CaCO3 (space group P321)
functional: HSE06@PBE
calculated VBM–CBM gap: 7.13 eV

C5Ge3Sn3Ta5 (space group #156)
functional: LAK
density of electronic states g(E) within roughly 0.4 eV on either side of the Fermi level: 0.469 states/eV per atom